Simulation summary

| crystal | symmetry | theory | result |
|---|---|---|---|
| BiLaBa2O6 | R-3 | DFT-r2SCAN | quadrupole coupling size (La) 28.0 MHz; highest NQR line (La) 5.99 MHz; field gradient Vzz (Bi) 0.61 ×10²¹ V/m²; field gradient's asymmetry (Bi) 0.00; quadrupole coupling size (Bi) 6.19 MHz; highest NQR line (Bi) 1.03 MHz |
| Ni2Rb2PoO6 | C2/m | r2SCAN+U | quadrupole coupling size (Ni) 2.60 MHz; highest NQR line (Ni) 1.31 MHz; field gradient Vzz (Po) 10.6 ×10²¹ V/m²; field gradient's asymmetry (Po) 0.08 |
| Ca2CoB10 | Pbam | DFT-r2SCAN | quadrupole coupling size (Co) 106 MHz; highest NQR line (Co) 22.7 MHz |
| NbTi3Cu3O12 | R-3 | DFT-r2SCAN | quadrupole coupling size (Ti) 22.1 MHz; highest NQR line (Ti) 4.58 MHz; field gradient Vzz (Nb) 6.32 ×10²¹ V/m²; field gradient's asymmetry (Nb) 0.32; quadrupole coupling size (Nb) 48.9 MHz; highest NQR line (Nb) 8.08 MHz |